Computed values

## Ti₂In₅ (P4/mbm), Zr incorporated on the Ti sublattice, substitution level 1/8
BLYP results
remark: doubtful: it includes the strain energy of another functional's geometry
substitutional energy: -0.44 eV